r2SCAN predicts that the (110) surface of MgGeN2 (I-42d, No. 122) (slab thickness = 8.3 Å) has an electron affinity of 3.3 eV.

PBEsol gives the (010) surface of CuMoO4-III (slab thickness = 4.8 Å) (remark: not the ground state; doubtful) an electron affinity of 6.4 eV.

PBEsol+D3(BJ) gives the (11-20) surface of Sr2AsCl (R-3m, No. 166) (slab thickness = 11.1 Å) an electron affinity of 2.8 eV.

LDA predicts that a sheet of Tl2ReBr6 (C2/m) (1 layer) (remark: not the ground state) has an electron affinity of 5.2 eV.

r2SCAN predicts that the (10-10) surface of rhombohedral GaF3 (slab thickness = 7.2 Å) has an electron affinity of 5.0 eV.

r2SCAN predicts that the (100) surface of RbCl3 (P-1, No. 2) (slab thickness = 22.0 Å) has an electron affinity of 4.5 eV.

HISS gives the (010) surface of FeAsSe (P21/c) (8.7 Å film) an electron affinity of 4.5 eV.

PBEsol predicts that the (101) surface of CaCoF4 (I41/a) (9.4 Å film) has an electron affinity of 3.3 eV.